Q: What does CCSD(T)//ωB97X-D3(BJ) give for the gas-phase ion-pair formation e⁻ + Zr(NMe2)2 → Zr(NMe2)⁺ (rearranged) + NMe2⁻ + e⁻ (remark: not checked against measurements; a ground state's spin is unsure)?
A: The thermochemical threshold energy at 0 K is 9.20 eV.

Task: estimate the DFT (r2SCAN) result for the H_i–O_N pair in beta-Si3N4 (on N bonded to 3 Si at 1.73 Å on average, magnetization 0 μB per cell at charge +2 and 1 μB per cell at charge +1) (remark: one charge is never the lowest (negative U); the pair isn't bound at some charges; such values missed their lab check).
Answer: relaxation energy (charge +2, from the geometry of charge +1) 2.03 eV, Huang Rhys factor (charge +2, from the geometry of charge +1) 35, effective phonon energy (charge +2, along the +2/+1 configuration coordinate) 54 meV, effective phonon energy (charge +1, along the +2/+1 configuration coordinate) 40 meV and emission width at 0 K (hole capture at charge +1) 0.62 eV

Task: estimate the r²SCAN molecular dynamics result for a recoiling Al atom in AlF3 (α-AlF3 structure, bonded to 6 F, 176-atom cell at 0 K, kicked along [1 -0.81 -0.19 0.09], 38° from pointing at a bonded neighbour, on a line that passes 1.0 Å from the F atom 3.4 Å ahead).
Answer: greatest kinetic energy of any other atom (after a recoil of 11.9 eV) 2.7 eV, greatest kinetic energy of any other atom (after a recoil of 14.3 eV) 3.3 eV, greatest kinetic energy of any other atom (after a recoil of 17.2 eV) 3.8 eV, greatest kinetic energy of any other atom (after a recoil of 20.6 eV) 4.4 eV, greatest kinetic energy of any other atom (after a recoil of 24.8 eV) 5.1 eV and greatest kinetic energy of any other atom (after a recoil of 29.7 eV) 5.6 eV

Task: estimate the DFT (LDA) result for polar orthorhombic (Pca21) HfO2 with Al on 3.12% of the cation sites and P on 3.12% of the cation sites (fully relaxed, single Hf30AlPO64 SQS) (remark: not checked against measurements; a more distorted form of the stress-free polar phase is lower).
Answer: calculated band gap (counting any defect levels) 4.14 eV

Q: What does RPBE//r²SCAN+rVV10 give for the etch step (*O)SiF3 + H(g) → *O• + SiHF3(g) (H• breaking the last Si-O back bond, from the Si side; once the site has reacted with 2 HF) on amorphous SiO2 with 4.1 F per nm² (at a site where one Si atom starts bonded to F at 1.56, F at 1.57, F at 1.57, O at 1.60 Å, 1.45 nm² cell) (remark: not checked against measurements; one patch of a glass that a learned potential made; one site of one small amorphous model; the surface is metastable, as it has a lower form)?
A: The adsorption energy before reaction (negative if bound) is 0.11 eV.

Task: estimate the optB88-vdW//rev-vdW-DF2 result for CH3CH2I* → CH2CH2I* + H* on Ru(0001) precovered with 4.9 C2H5/nm² (1.02 nm² surface supercell) (remark: not checked against measurements; an adsorbed state may be short-lived; the layer has a lower arrangement that the search missed; the search may have missed a lower arrangement of the layer).
Answer: reaction energy (each species adsorbed separately) 0.54 eV

Task: estimate the HSE06 on r²SCAN geometries result for an O atom (bonded to 3 In and 1 Zn; 3.72 Å from the defect) at two interstitial H from a split H2 (charge 0; as one H on metal and a hydroxyl; the metals nearest to either H are Zn at 1.8 Å, In at 2.0 Å, Zn at 2.5 Å, In at 2.6 Å and In at 2.6 Å) in amorphous In-Zn oxide (In:Zn = 2:1) (remark: such values missed their lab check; a learned potential made the glass).
Answer: quadrupole coupling C_Q of ¹⁷O 2.08 MHz

Q: What does DFT (r2SCAN) give for an O atom (bonded to 4 Zn; 2.77 Å from the defect) at an O vacancy holding one H (charge +1; as H on metal; the missing O was bonded to 4 Zn; nearest metals Zn at 1.9 Å, Zn at 2.0 Å, Zn at 2.0 Å, Zn at 2.4 Å and Zn at 3.1 Å) in a-GaZnO (Ga:Zn = 1:5) (remark: such values missed their lab check; a learned potential made the glass)?
A: The quadrupole coupling C_Q of ¹⁷O is -2.67 MHz and the field-gradient asymmetry η is 0.61.